Calculated properties

Crystal & Symmetry & System & Theory & Remark & E$_{form}$ [eV per atom] & expt. \\
\hline
orthorhombic F$_{2}$PbS$_{2}$Si & Pmn2$_{1}$, no. 31 & - & DFT-LDA & doubtful: it includes the strain energy of another functional's geometry & -1.5 & - \\
hexagonal ordered W$_{0.5}$Mo$_{0.5}$Se$_{2}$ & P$\bar{6}$m2, no. 187 & - & rev-vdW-DF2 & - & -0.6 & - \\
rhombohedral ordered HgTe$_{0.5}$S$_{0.5}$ & R$\bar{3}$m, no. 166 & - & DFT (PBE) & - & 0.0 & - \\
monoclinic O$_{7}$P$_{2}$Si & P2$_{1}$/c, no. 14 & - & DFT (PBEsol) & - & -2.4 & - \\
Zr3TiO8 & P-43m & - & DFT-LDA & - & -3.7 & - \\
cubic ClV & Fm$\bar{3}$m, no. 225 & - & PET-OMat-S (machine-learned potential) & not the ground state & 0.0 & - \\
MgInGa & I-4m2 & - & PET-MAD-S 1.6 (machine-learned potential) & - & 0.1 & - \\
trigonal CdMg$_{2}$O$_{6}$Zn$_{3}$ & P3m1, no. 156 & - & DFT (PBE) & - & -1.8 & - \\
trigonal GeMgN$_{2}$ & P3m1, no. 156 & - & PBE+D3(BJ) & - & -0.4 & - \\
Nb2ZrGeO8 & Pmm2 & - & DFT (PBEsol) & - & -2.5 & - \\
trigonal Al$_{4}$B$_{2}$N$_{3}$Sb$_{3}$ & P3m1, no. 156 & - & DFT-LDA & doubtful: it includes the strain energy of another functional's geometry & -0.3 & - \\
Ta2Re2SeTe7 & P3m1 & - & rVV10 & - & 0.0 & - \\
monoclinic CoNiRu$_{2}$Si$_{8}$ & P2/m, no. 10 & - & LAK & doubtful: it includes the strain energy of another functional's geometry & -0.2 & - \\
α-B$_{3}$BiO$_{6}$ & - & - & SevenNet-l3i5 (machine-learned potential) & doubtful: it relaxed to a cell whose proportions differ from the given one's by over 8% & -2.2 & - \\
trigonal AlAsGa$_{3}$N$_{3}$ & P3m1, no. 156 & - & DFT (PBEsol) & - & -0.5 & - \\
rhombohedral CrHfNO & R3m, no. 160 & - & rSCAN & doubtful: it includes the strain energy of another functional's geometry & -1.7 & - \\
MnCoNi2 & Pmmm & - & PET-OMat-S (machine-learned potential) & - & 0.0 & - \\
SrAg4PbO4 & C2 & - & DFT (PBE) & - & -0.8 & - \\
rock-salt TaC & Fm-3m & - & DFT-LDA & - & -0.7 & formation enthalpy = -143.1 kJ/mol, or -0.7416 eV/atom (cubic, 298 K) \\
WReS2Te2 & P-6m2 & - & r2SCAN+D3(BJ) & doubtful: it includes the strain energy of another functional's geometry & -0.2 & - \\
orthorhombic CaS$_{2}$TeZn$_{2}$ & Imm2, no. 44 & - & DFT (PBEsol) & doubtful: it includes the strain energy of another functional's geometry & -0.9 & - \\
Ni4GeSi3 & Pm & - & DFT (PBEsol) & - & -0.5 & - \\
hexagonal CuFeNdSi$_{3}$ & P$\bar{6}$m2, no. 187 & - & PET-OMat-S (machine-learned potential) & - & -0.4 & - \\
Zr2S3Se & - & sheet & DFT (PBEsol) & - & -1.5 & - \\